We ran HSE06-D3(BJ)//r2SCAN+rVV10 on the etch step (*N)SiF3 + H(g) → *N• + SiHF3(g) (H• breaking the last Si-N back bond, from the Si side; once the site has reacted with 2 HF) on amorphous Si3N4 surface bearing 4.3 fluorine atoms and 4.3 NH groups per square nanometer (at a site with one Si that starts bonded to F at 1.57, F at 1.58, F at 1.58 and N at 1.67 Å, whose 1.67 Å bond breaks, 1.16 nm² cell) (remark: not checked against measurements; one patch of a glass that a learned potential made; one site of one small amorphous model; the surface is metastable, as it has a lower form) and found that its ΔE_ads prior to reaction (< 0 when bound) is -0.02 eV.